First-principles data

## excess oxygen atom in a-W39Si23N38, one simulation cell, preferred (lowest-energy) site, with Si at 1.61 Å, Si at 1.62 Å and N at 2.50 Å, ZPE neglected
r2SCAN results
remark: not checked against measurements; a site's energy may be too low, if the glass itself settled; a cell of the glass isn't fully settled; a most stable site has a host atom moved to another place, and a lower one may have been missed; a learned potential made the glass
solution energy per atom at the most stable site relative to triplet O2 gas: -3.67 eV

## hexagonal La2O3 (P-3m1), Cu on La's site, net spin 0 μB at charge 0 and 1 μB at charge -1
r2SCAN results
remark: it has rearranged away from the named sites; such values missed their lab check
photoluminescence linewidth at 0 K for recombination of a conduction-band electron with the defect in charge state 0: 0.52 eV

## β-Si3N4(0001) with 6.0 NH2 and 6.0 NH per nm², band of the antisymmetric Ru-C stretch of CH bonded to two C and Ru (mixed with the skeletal bend at CH bonded to two C and Ru; one mode per cell) at the reacting site after the step Ru(chd)(CO)3 → Ru(chd)(CO)2* + CO (chd = 1,3-cyclohexadiene), 1.5 nm² cell
rev-vdW-DF2 results
remark: the product may have lower forms
mean bond length ⟨r⟩ of the stretching bonds: 2.207 Å

## WCl adsorbed on the silicon-terminated (112) face of tetragonal WSi2 already covered with 4.8 iodine atoms per square nanometer, supercell area of 1.24 nm²
rev-vdW-DF2 results
net charge of the adsorbed species by Bader analysis: 0.03 e
work-function difference between the surface with and without the adsorbate: -0.05 eV
highest-frequency harmonic mode of the adsorbate: 334 cm^-1

## fluorinated m-HfO2(-111) slab with 18.3 F atoms per nm² of surface, Si atom (bonded to 4 F) of intact adsorbed SiF4, adsorbed at a surface density of 0.76 × 10¹⁴ per cm²
HSE06 ΔSCF on r2SCAN+rVV10 geometries results
remark: not checked against measurements; the surface is metastable, as it has a lower form
XPS chemical shift of Si 2p3/2 vs. Si bonded to 4 F in SiF4(g): -0.25 eV

## solid Gd(C12H22NO2)3 (C12H22NO2 has SMILES CCC(C=C([O-])C(C)(C)C)=NCCOC), molecular crystal, space group P-1, Z = 2 in the primitive cell, hypothetical structure based on the Nd analogue
rev-vdW-DF2 results
remark: this method missed its lab check on differences between like compounds; probably too high, as the crystal has no thermal expansion or disorder
entropy change from crystal to vapour at 298 K and a pressure of 1 bar: 280 J/(mol K)

## combined attack of HF and H3O⁺ on a Si(OH)3-OSi(OH)2F cluster representing SiO2 with Si–O bond rupture in aqueous medium, associative route in 1 M pre-associated etchant with 3 extra explicit solvent waters, an alternative to the lowest-lying route located
r2SCAN-D4/SMD//B3LYP-D4 results
remark: this method missed its lab check
Gibbs free energy barrier at 25 °C (largest rise from the reactants or any preceding minimum): 55.9 kJ/mol

## zinc-blende GaP (F-43m), Te on P's site, in its lowest form at each charge
r2SCAN results
remark: not checked against measurements
diagonal component of the isotropic elastic dipole tensor, P_11 = P_22 = P_33 (charge state +1, E_F at VBM, positive for lattice expansion): 9.1 eV

## anatase TiO2 (I41/amd), vanadium (V, which isn't a vacancy) on Ti's site, charge -1, spin 1, about C2v symmetry, nucleus: V with 6 O at 1.93 to 2.07 Å, part of the defect and with the most spin
PBEsol on HSE06 geometries results
spin density integrated over the atom's Voronoi cell: 1.436 electrons

## CH3CH adspecies on the Al termination of NiAl(100)
RPBE//rev-vdW-DF2 results
remark: the same calculation in rev-vdW-DF2 missed its lab check
formation energy w.r.t. CH4(g) + H2(g): 1.37 eV

## amorphous In-Zn-O with In:Zn = 2:1, O atom (bonded to 3 In; to 4 In without the defect; 2.30 Å from the defect) at an O vacancy (charge +2; the missing O was bonded to 3 In; nearest metals In at 2.1 Å, In at 2.5 Å, In at 2.8 Å, Zn at 3.0 Å and Zn at 3.3 Å)
r2SCAN results
remark: not checked against measurements; a learned potential made the glass; includes a lasting rearrangement of the glass; without the cell's charged background, about 0.2 eV higher per unit of positive charge; with the core hole its sign may differ
initial-state chemical shift of the O 1s binding energy from its mean in the defect-free film: 0.12 eV
defect-induced initial-state shift in the O 1s binding energy of the same atom: 0.21 eV

## amorphous Ga-Zn-O with Ga:Zn = 5:1, Ga atom (bonded to 4 O and 1 H; to 4 O without the defect; 1.78 Å from the defect) at an O vacancy holding one H (charge -1; as H on metal; the missing O was bonded to 2 Ga and 1 Zn; nearest metals Ga at 1.4 Å, Ga at 1.8 Å, Zn at 2.8 Å, Ga at 3.2 Å and Ga at 3.3 Å)
r2SCAN results
remark: such values missed their lab check; a learned potential made the glass; metals trap two of the electrons
C_Q (e²qQ/h) of ⁷¹Ga: 21.2 MHz
quadrupolar asymmetry: 0.12

## amorphous In-Ga-O with In:Ga = 1:2, O atom (bonded to 3 Ga; 2.55 Å from the defect) at an O vacancy holding one H (charge +1; as H on metal; the missing O was bonded to 1 In and 2 Ga; nearest metals Ga at 1.9 Å, In at 2.2 Å, Ga at 2.3 Å, Ga at 3.1 Å and Ga at 3.7 Å)
r2SCAN results
remark: not checked against measurements; a learned potential made the glass; without the cell's charged background, about 0.2 eV higher per unit of positive charge; with the core hole its sign may differ
initial-state chemical shift of the O 1s binding energy from its mean in the defect-free film: 0.23 eV
defect-induced initial-state shift in the O 1s binding energy of the same atom: 0.18 eV

## amorphous Ga2O3, Ga atom (bonded to 4 O at 1.83 to 1.87 Å) (the lower in coupling of 2 such), defect-free, quenched sample 6
r2SCAN results
remark: such values missed their lab check; a learned potential made the glass
C_Q (e²qQ/h) of ⁷¹Ga: -13.5 MHz
quadrupolar asymmetry: 0.80

## solute Sb at a Σ = 3 (110) twist boundary in BCC Mo, one segregated atom for every 0.84 nm² of boundary
r2SCAN results
remark: only its sign was checked against measurements
solute-induced change in the work of separation per solute atom in the Rice-Wang model, lowest-energy site on either fracture surface (negative = embrittling): -2.55 eV
ΔW_sep (solute at its lowest-energy fracture-surface site): -0.48 J/m²

## hydroxylated bixbyite-type Y2O3(111) (3.1 bridging OH nm⁻²), band of the O-H stretch of OH bonded to three Y (2 modes per cell) at the reacting site before the step O-H* + MoO2Cl2 → O-MoO2Cl* + HCl, 1.9 nm² surface cell
r2SCAN+rVV10 results
remark: such values missed their lab check in r2SCAN+rVV10
harmonic vibrational frequency of the band's lowest mode: 3807 cm^-1
position of the band's highest-lying mode in the harmonic approximation: 3811 cm^-1

## amorphous Ga-Zn-O with Ga:Zn = 2:1, Ga atom (bonded to 4 O; 2.12 Å from the defect) at an O vacancy (charge +2; the missing O was bonded to 2 Ga and 1 Zn; nearest metals Ga at 1.9 Å, Ga at 2.1 Å, Zn at 2.5 Å, Ga at 3.4 Å and Ga at 3.5 Å)
r2SCAN results
remark: such values missed their lab check; a learned potential made the glass
C_Q (e²qQ/h) of ⁷¹Ga: -24.2 MHz
quadrupolar asymmetry: 0.87

## a-InGaZnO (In:Ga:Zn = 1:1:2), O atom (bonded to 1 In and 2 Ga; to 1 In, 1 Ga and 1 Zn without the defect; 3.06 Å from the defect) at interstitial H (charge -1; as a hydroxyl; nearest metals Zn at 2.4 Å, Zn at 2.4 Å, Zn at 2.5 Å, Zn at 2.8 Å and In at 2.9 Å)
HSE06 on r2SCAN geometries results
remark: such values missed their lab check; a learned potential made the glass; it may ionize in a larger cell; metals trap two of the electrons, and in HSE06 such forms are almost never as stable as charge +1; includes a lasting rearrangement of the glass
¹⁷O quadrupolar coupling constant C_Q: 4.85 MHz

## C on As's site in free-standing monolayer arsenene (buckled honeycomb)
HSE06 results
remark: a charge is only barely stable; such values missed their lab check
ε(+/0) − E_v: 0.13 eV
donor ionization energy (+/0): 2.15 eV
defect level ε(+1/0) with respect to the vacuum level: -5.73 eV

## reaction Co(iPr-amd)2* → Co(CH3CH(CH2)NC(CH3)NCH(CH3)CH3)(iPr-amd)* + H* on Co/Si-terminated CoSi(100) precovered with 2.6 CH3 per nm², 1.56 nm² cell, iPr-amd: N,N'-diisopropylacetamidinate
optB88-vdW//rev-vdW-DF2 results
remark: the same calculation in rev-vdW-DF2 missed its lab check on clean surfaces' barriers; a bond is so stretched that an adsorbate may be little more than its pieces
activation energy (E_a) relative to the adsorbed reactant state: 1.25 eV

## SiO2(101) (α-cristobalite, 4.9 single silanols/nm²), band of the symmetric Si-C stretch of CH3 bonded to Si (one mode per cell) at the reacting site after the step O-H* + SiMe3(NEt2) → O-SiMe2(NEt2)* + CH4, 1.6 nm² surface cell
rev-vdW-DF2 results
remark: the product may have lower forms
mean bond length ⟨r⟩ of the stretching bonds: 1.866 Å

## layer of atomic N on the Al-terminated γ-TiAl(110) surface, indices of the four-atom cell, 4.4 N atoms/nm²
r2SCAN+rVV10 on rescaled rev-vdW-DF2 geometries results
remark: the same calculation in rev-vdW-DF2 missed its lab check on pure metals; the slab may have a lower magnetic state
layer adsorption energy per N atom, referenced to NH3(g) minus 3/2 H2(g), exothermic negative: -0.87 eV

## perovskite PbTiO3 with 6 Zr for Ti in 8 formula units, one quasi-random cell, stress-free, space group Cc, pseudocubic axes a ≤ b ≤ c, single domain at 0 K and fixed strain
PBEsol results
remark: the same calculation in r2SCAN+rVV10 missed its lab check; the cell is polar, so this may be a frozen ferroelectric's response
average static permittivity ⟨ε_s⟩: 87.3
static dielectric constant ε_0 in the a direction: 98.9
static relative permittivity along the b axis: 98.9
static permittivity parallel to the c axis: 64.0

## bare Rh(111) surface, band of the Mo-Cl stretch of Cl bonded to Mo (one mode per cell) at the reacting site before the step MoO2Cl* → MoO2* + Cl* (earlier: MoO2Cl2 dissociates at its bond to Cl), 1.0 nm² surface cell
PBEsol results
mean bond length ⟨r⟩ of the stretching bonds: 2.252 Å

## amorphous In-Ga-O with In:Ga = 1:1, mean spectrum of 8 random O atoms, non-defective cell, melt-quench realization 5, spectrum broadened by 1 eV, photon energies calibrated using the experimental ZnO peak
r2SCAN with a full core hole results
remark: not checked against measurements; a learned potential made the glass
σ_peak (O K-edge absorption, 1st of 2 peaks): 0.89 Mb
X-ray absorption cross-section σ at the 2nd of 2 O K-edge peaks: 0.75 Mb

## Hf(NMe2)4 adsorbed on bare tetragonal SrTiO3(001), TiO2-ended, coverage 0.83 per nm², reacted: split into HfC6H18N3 (on O and Ti) and C2H6N (on Ti), 1 Hf-N bond opened
HSE06-D3//r2SCAN+rVV10 results
remark: not checked against measurements; the real surface's reconstruction is left out; other products may be lower
reactive adsorption energy relative to the gas-phase molecule (negative = exothermic): -5.90 eV

## homogeneous gas-phase protolytic reaction between HfF4 and CH3CH2OH producing Hf(CH3CH2O)F3 and HF
r2SCAN-D4//ωB97X-D3(BJ) results
remark: the same calculation in ωB97M-V missed its lab check on transition metals' reaction enthalpies
enthalpy of reaction at 298 K: 32.5 kJ/mol

## OH-terminated amorphous InGaZnO4 (6.9 OH nm⁻²), band of the torsion of OH bonded to Ga (one mode per cell) at the reacting site after the step O-H* + O-AlMe2* → (O)2AlMe* + CH4 (earlier: AlMe3 monomer binds at O-H and loses Me as CH4), 1.2 nm² surface cell
PBEsol results
remark: not checked against measurements; one small patch, and a learned potential made the glass; another conformer than in r2SCAN+rVV10; the product may have lower forms
infrared intensity per cell for polarization perpendicular to the surface: 14 km/mol

## a free-standing (100) film of 6 cation layers cut from polar orthorhombic (Pca21) Hf0.5Zr0.5O2, polar axis c, Hf and Zr in alternate planes, 1×2 cell, bare, doped with 2 Lu for Hf and 1 O vacancy per 51 Å² cell, dopants in the middle layers
PBEsol on r2SCAN+rVV10 geometries results
remark: not checked against measurements; includes a rearrangement of a face; its sign can depend on which middle layer the dopants took
Δ(ΔE_vac) on doping (higher minus lower vacuum-level face of the undoped film): -0.35 eV

## alpha-gallium nitride, N-site Si (Si_N), zero net charge, N↑ − N↓ = 1
HSE06 results
remark: from a small supercell, whose images affect the defect strongly
Si–Ga distance (4th nearest Ga atom): 2.27 Å
spring constant along the line from silicon to the 4th closest gallium atom: 9.2 eV/Å²

## amorphous GeSe2, reaction Se-Se + HBr → Se-Br + H-Se of one molecule with one Se-Se bond, at one 2.41 Å bond picked for a low transition state, with the attacked Se bonded to 1 Ge and 1 Se, and the leaving Se to 1 Ge and 1 Se at an angle of 86° to the bond, in the product
r2SCAN+rVV10 results
remark: a learned potential made the glass
QTAIM charge of the attacked Se center: -0.09 e
Bader charge of the leaving selenium: -0.20 e
Bader charge of the bromine from the molecule: -0.24 e
net Bader charge on the transferring H: -0.03 e

## amorphous In-Ga-O with In:Ga = 2:1, O atom (bonded to 2 In and 2 Ga; 3.79 Å from the defect) at an O vacancy (charge +2; the missing O was bonded to 1 In and 2 Ga; nearest metals Ga at 2.1 Å, In at 2.2 Å, Ga at 2.6 Å, Ga at 2.8 Å and In at 3.6 Å)
LAK on r2SCAN geometries results
remark: such values missed their lab check; a learned potential made the glass; includes a lasting rearrangement of the glass
¹⁷O quadrupolar coupling constant C_Q: 1.69 MHz